{"compound": "rock-salt MgS", "space_group": "Fm-3m", "method": "SevenNet-l3i5 (machine-learned potential)", "Voigt–Reuss–Hill shear modulus [GPa]": 43.07, "VRH-averaged elastic modulus E [GPa]": 107.9, "c11 [GPa]": 122.6, "c12 [GPa]": 47.62, "c44 [GPa]": 47.25, "ν_VRH": 0.252}
{"compound": "tetragonal ordered Ga0.8Al0.2Sb", "space_group": "I-4, no. 82", "method": "PET-MAD-S 1.6+D3(BJ) (machine-learned potential)", "Voigt–Reuss–Hill shear modulus [GPa]": 28.05, "VRH-averaged elastic modulus E [GPa]": 71.25, "c11 [GPa]": 83.19, "c12 [GPa]": 32.58, "c13 [GPa]": 39.24, "c33 [GPa]": 76.27}